With r2SCAN on r2SCAN+rVV10 geometries, we obtain for a surface Hf atom (bonded to 6 O, and to N of the adsorbate; 3.0 Å below the adsorbate-free surface's top heavy atom) beside intact adsorbed aniline on amorphous HfO2 with 6.7 OH per nm² (coverage 0.84 per nm²) (remark: one small patch, and a learned potential made the glass) a Bader charge of Hf (ground state) of 2.65 e and a Bader charge of Hf (with the core hole, counting its charge) of 2.78 e.